Simulation summary

According to optB88-vdW//rev-vdW-DF2, the reaction Ru(Me-amd)2(CO)2* → Ru(Me-amd)(CO)2* + Me-amd* on Al-terminated RuAl(100) precovered with 14.9 Al per nm² (1.61 nm² cell, Me-amd: N,N'-dimethylacetamidinate) (remark: the same calculation in rev-vdW-DF2 missed its lab check on clean surfaces' barriers; the surface itself rearranges; the layer is metastable; DFT didn't follow the whole path) has an activation barrier relative to the adsorbed reactant of 0.61 eV and an E_TS relative to the gas-phase reactant of -1.92 eV.

According to r2SCAN+rVV10, a polar Pca2_1 Hf0.5Zr0.5O2(001) slab between the (110) faces of two tungsten electrodes shorted together (8 cation planes thick, ordered alloy, bcc W strained to fit the film, abrupt single-domain model, polarization counted from cubic fluorite, with Mg in place of all the outermost cations and 1 O removed for each outermost cation at its top interface, polarized toward the top interface) (remark: the same calculation in HSE06 missed its lab check; the film became distorted at an interface) has an electron injection barrier at the electrode from which the polarization points away of 1.61 eV, an n-type SBH (polarization into the interface) of 2.33 eV, a hole barrier height for polarization directed away from the interface of 3.00 eV and a hole barrier height for polarization directed toward the interface of 2.28 eV.

At the TASK level, F-decorated O vacancy near the interface of amorphous HfO2 on amorphous SiO2 (5.5 Å deep in a-SiO2, measured from interface 1) (remark: one site in one model; shallow levels aren't counted) shows an equilibrium trap charge state with E_F at E_v of a-HfO2 of 1 e and a q(E_F = E_CBM), a-HfO2 of -1 e.

At the r2SCAN meta-GGA level, an O atom (neighbours Zn at 2.03 Å (which has 5 O), In at 2.09 Å (4 O), Zn at 2.20 Å (5 O), In at 2.21 Å (6 O); 3.37 Å from the defect) at an O vacancy holding one H (charge 0; as H on metal; the missing O was bonded to 1 In, 1 Ga and 2 Zn; nearest metals Ga at 1.8 Å, Zn at 1.9 Å, Zn at 2.2 Å, In at 2.4 Å and Zn at 3.4 Å) in a-InGaZnO4 obtained at a quenching rate of 270 K ps⁻¹ (remark: not checked against measurements; a learned potential made the glass; it may ionize in a larger cell; this form is never the stable one in HSE06) shows a ¹⁷O isotropic hfcc of -35.8 MHz, a principal ¹⁷O HFCC (smallest in magnitude) of -26.8 MHz, a ¹⁷O hyperfine coupling A_yy (intermediate-magnitude principal value) of -26.8 MHz and a principal value of A(¹⁷O) with the largest magnitude of -53.9 MHz.

According to DD-PBE0 on HSE06 geometries, Al on Y's site next to Al on Y's site in cubic Y2O3 (Ia-3) (charge +1, spin 1/2, on the Y site with 6 O at a mean 2.28 Å and the Y site with 6 O at a mean 2.28 Å, about C1 symmetry, nucleus: O with 1 Al at 1.85 Å and 3 Y at 2.34 to 2.38 Å, 2.48 Å from the atom with the most spin) (remark: a lower, rearranged state exists) has an isotropic part of the ¹⁷O hyperfine tensor of -25.0 MHz, a ¹⁷O anisotropic hfi parameter (A∥ − a)/2 of -16.2 MHz, a ¹⁷O C_Q of -1.44 MHz and a Voronoi atomic spin population ρ of 0.092 electrons.

According to DD-PBE0 on HSE06 geometries, a defect pair of Al incorporated on the Zr sublattice and Ge incorporated on the Zr sublattice (Al_Zr–Ge_Zr) in monoclinic ZrO2 (charge 0, spin 1/2, about C1 symmetry, nucleus: Zr with 7 O at 2.03 to 2.29 Å, 2.21 Å from the atom with the most spin) (remark: a lower, rearranged state exists) has a ⁹¹Zr nuclear quadrupole coupling constant (NQCC) of 33.7 MHz and a Voronoi atomic spin population ρ of -0.008 electrons.

At the PBEsol on HSE06 geometries level, a defect pair of Y incorporated on the La sublattice and an O interstitial (Y_La–O_i) in A-La2O3 (charge -1, spin 1/2, about Cs symmetry, nucleus: Y with 7 O at 2.17 to 3.03 Å, part of the defect, 2.17 Å from the atom with the most spin) (remark: this charge is never the stable one; the isotropic part lacks core polarization) shows a ⁸⁹Y Fermi contact coupling a_iso of 1.34 MHz and an axial component b of the ⁸⁹Y hyperfine tensor (where A∥ = a + 2b) of -0.85 MHz.

According to PBEsol on HSE06 geometries, a defect pair of Fe incorporated on the Ga sublattice and a N interstitial (Fe_Ga–N_i) in GaN (charge 0, spin 2, about Cs symmetry, nucleus: N with 3 Ga at 1.92 to 1.95 Å and 1 Fe at 1.99 Å, 1.99 Å from the atom with the most spin, mean of 2 alike) has a ¹⁴N Fermi contact hyperfine constant of 4.49 MHz, an axial part b of the ¹⁴N hyperfine interaction (A∥ = a_iso + 2b) of 0.91 MHz, a ¹⁴N nuclear quadrupole coupling constant of -0.55 MHz and a Voronoi atomic spin population ρ of 0.146 electrons.

At the rev-vdW-DF2 level, the reaction H2* → 2 H* on Al-terminated θ-CuAl2(001) precovered with 4.8 N(CH3)2 per nm² (lateral cell area: 1.46 nm²) (remark: this method missed its lab check on clean surfaces' barriers; the surface itself rearranges; the search may have missed a lower arrangement of the layer) shows an activation barrier relative to the adsorbed reactant of 0.90 eV, a reverse reaction barrier with respect to separately adsorbed products of 0.87 eV, an E_TS relative to the gas-phase reactant of 0.84 eV and a transition-state destabilization relative to the clean surface, both energies referenced to the gas (positive = less stable) of 0.26 eV.

At the HISS level, oxygen vacancy near the a-HfO2/a-InGaZn4O7 interface (1.8 Å deep in a-InGaZn4O7, measured from interface 1) (remark: one site in one model; one charge is only metastable; the glass itself may hold the carrier; a lower structure may be missing; the same calculation in HSE06 missed its lab check) shows a +2/0 trap level above the valence band edge of amorphous InGaZn4O7 of 3.83 eV.

At the r2SCAN on r2SCAN+rVV10 geometries level, a C atom (bonded to H and 2 C, and to Ge of the surface; one of 2 alike) of intact adsorbed Ru(EtCp)2 on clean Ge(100)-p(2×2) with buckled dimers (adsorbed at a surface density of 0.78 × 10¹⁴ per cm²) (remark: partly dissociated, with a bond stretched by over 18%) shows a ground-state partial charge on C from Bader analysis of -0.24 e, a Bader charge of C with the core hole (hole charge included) of -1.23 e, a core-hole-induced increase in the adsorbate's Bader electron count (overestimates CT) of 0.47 and a max–min spread in initial-state C 1s chemical shifts among like atoms of 0.11 eV.

At the r2SCAN meta-GGA level, Al on Si's site next to Te on Si's site in diamond cubic Si (Fd-3m) (net spin 0 μB at charge +1 and 1 μB at charge 0) (remark: depends on the cell's size; this method missed its lab check) shows a (+/0) defect level above the top of the valence band of 0.72 eV and a (+/0) defect level below the bottom of the conduction band of 0.05 eV.